Simulation summary

compound; space group; system; theory; remark; result
adlayer of CN on the Al termination of Ni2Al3(10-11); -; 1.21 nm² cell; rev-vdW-DF2; -; "work function at a coverage of 8.3 per nm² 5.97 eV; average Bader charge per adsorbate at a coverage of 8.3 nm⁻² -1.41 e"
Al2Pt; #225; self-supporting film (orientation (110), thickness 1.88 nm), 9 atomic layers, 300 K, current along [1-10]; PBEsol + non-self-consistent spin-orbit coupling on rescaled r2SCAN geometries; not checked against measurements; "ballistic conductance divided by width (Gb/W) 14.7 G₀/nm; ballistic conductance per unit area 0.607 ×10¹⁵ S/m²; ballistic G/A as a fraction of the bulk value 0.709; fraction of bulk conductivity at the same constant scattering time 0.501"
diamond-cubic Ge; -; C–N complex (C_{Ge}–N_{Ge}), at the measured lattice, charge 0, C3v symmetry; r2SCAN; the cell may be too small; "average C–Ge bond length (3 bonds of the defect C, 64-site supercell, single k-point) 1.988 Å; average N–Ge bond length (3 bonds of the defect N, 64-site supercell, single k-point) 1.956 Å; net integrated spin magnetization 1 μB"
outward F diffusion at Cu(100); -; 1.7 F atoms/nm², from its most stable site 2.15 to 4.3 Å deep to that on the surface; BEEF-vdW + harmonic transition-state theory on rescaled rev-vdW-DF2 geometries and vibrations; "not checked against measurements; a lower route may have been missed; the saddle leads to a state with a displaced host atom"; "log10 of the rate coefficient in 1/s at 200 °C 12.8; log10 of the rate coefficient in 1/s at 300 °C 12.8; log10 of the rate coefficient in 1/s at 400 °C 12.9"
O_i near a-Al2O3 on β-Ga2O3(-201); -; 0.7 Å into the β-Ga2O3 from interface 1, bonded to 3 Ga at charge +1, bonded to 3 Ga at charge -2, Fermi level at the VBM of β-Ga2O3, against O2 molecules; HSE06; "one site in one model; its depth differs with its charge; not checked against measurements"; E^f (q = -1) 5.79 eV
t-phase Hf0.5Zr0.5O2 (P42/nmc) doped with 6.25% Al (cation-site basis) and 3.12% F (anion-site basis); -; stress-free, one quasi-random Hf15Zr15Al2O62F2 cell; PBEsol; the same calculation in r2SCAN+rVV10 missed its lab check; ΔE vs. Pca2_1 22.4 meV per formula unit
dissociation of adsorbed SiH2Cl2 into adsorbed SiHCl2 and H on the Cl-covered, Si-terminated CoSi2(111) surface (9.0 Cl nm⁻²); -; 1.12 nm² cell; r2SCAN+rVV10//rev-vdW-DF2; "the same calculation in rev-vdW-DF2 missed its lab check on clean surfaces' barriers; the surface itself rearranges; the layer rearranges into a higher form than its reference, and a lower one may exist; may include a further rebuilding of the surface; a lower path may have been missed"; "activation energy (Ea) relative to the adsorbed reactant state 2.64 eV; reverse barrier referenced to the products adsorbed separately 2.34 eV; transition-state energy relative to the gas-phase reactant 2.36 eV"
bixbyite In2O3; -; O-site Se (Se_{O}), net spin 1 μB at charge +3 and 0 μB at charge +2, in a metastable form at charge +2; HISS; "it has rearranged away from the named sites; one charge is never the lowest (negative U); such barriers missed their lab check, and real ones can be far lower"; "classical thermal barrier for electron capture from the 1D configuration-coordinate model, starting charge state +3 0.06 eV; Marcus activation energy for electron capture by the defect in charge state +3 0.11 eV"